DFT results

Q: What does CCSD(T)//ωB97X-D3(BJ) give for gaseous ZnMeF (name: fluoro(methyl)zinc)?
A: The vertical ionisation energy (VIE) is 11.39 eV.

Q: What does PBE0-D3(BJ)//ωB97X-D3(BJ) give for gaseous SiCl4(PMe3) (name: tetrachloro(trimethylphosphine)silicon) (remark: not checked against measurements)?
A: The vertical ionisation energy (VIE) is 9.20 eV, the adiabatic IE to a weakly bound cationic complex of fragments is 7.55 eV, the adiabatic electron affinity is 0.73 eV and the anion VDE is 1.99 eV.

Q: What does PBE0-D3(BJ)//ωB97X-D3(BJ) give for gaseous ZrCp(NH2)3 (name: triamido(cyclopentadienyl)zirconium) (remark: not checked against measurements)?
A: The vertical ionisation energy (VIE) is 8.17 eV and the IE_ad is 7.56 eV.

Task: estimate the ωB97M-V//ωB97X-D3(BJ) result for gaseous SiMe2(iPr) (name: isopropyldimethylsilicon) (remark: not checked against measurements).
Answer: vertical ionisation energy (VIE) 6.96 eV, IE_ad 5.94 eV, vertical electron affinity 0.35 eV and anion VDE 1.54 eV

Task: estimate the B2GP-PLYP-D3(BJ)//ωB97X-D3(BJ) result for gaseous Si(NH2)4 (name: tetraaminosilane) (remark: not checked against measurements).
Answer: vertical ionisation energy (VIE) 9.03 eV and IE_ad 8.43 eV

Q: What does r2SCAN-D4//ωB97X-D3(BJ) give for gaseous HfCpBr (name: bromo(cyclopentadienyl)hafnium) (remark: not checked against measurements; a ground state's spin is unsure)?
A: The vertical ionisation energy (VIE) is 6.79 eV, the IE_ad is 6.40 eV, the vertical electron affinity is 0.70 eV and the adiabatic electron affinity is 0.72 eV.

Q: What does B2GP-PLYP-D3(BJ)//ωB97X-D3(BJ) give for gaseous SnMe(vinyl) (name: methyl(vinyl)tin) (remark: not checked against measurements)?
A: The vertical ionisation energy (VIE) is 8.05 eV, the IE_ad is 7.69 eV, the vertical electron affinity is 0.70 eV, the adiabatic electron affinity is 0.84 eV and the anion VDE is 0.87 eV.

Task: estimate the r2SCAN-D4//ωB97X-D3(BJ) result for gaseous PtCp(OH) (name: (cyclopentadienyl)(hydroxo)platinum) (remark: not checked against measurements).
Answer: vertical ionisation energy (VIE) 7.87 eV, IE_ad 7.23 eV, vertical electron affinity 0.90 eV, adiabatic EA with rearrangement of the anion 1.66 eV and VDE of the rearranged anion 2.18 eV

Task: estimate the r2SCAN-D4//ωB97X-D3(BJ) result for gaseous BCl3(PH3) (name: trichloro(phosphine)boron) (remark: not checked against measurements).
Answer: vertical ionisation energy (VIE) 9.95 eV, adiabatic electron affinity 0.78 eV and anion VDE 2.00 eV

Q: What does ωB97M-V//ωB97X-D3(BJ) give for gaseous In(dmp) (name: (3-dimethylaminopropyl)indium) (remark: not checked against measurements)?
A: The vertical ionisation energy (VIE) is 6.52 eV and the IE_ad is 6.34 eV.

Q: What does r2SCAN-D4//ωB97X-D3(BJ) give for gaseous InMe3(PMe3) (name: trimethyl(trimethylphosphine)indium) (remark: not checked against measurements)?
A: The vertical ionisation energy (VIE) is 7.76 eV and the IE_ad is 6.92 eV.

Task: estimate the B2GP-PLYP-D3(BJ)//ωB97X-D3(BJ) result for gaseous PH2(SiMe3) (name: (trimethylsilyl)phosphine) (remark: not checked against measurements).
Answer: vertical ionisation energy (VIE) 9.05 eV and IE_ad 8.19 eV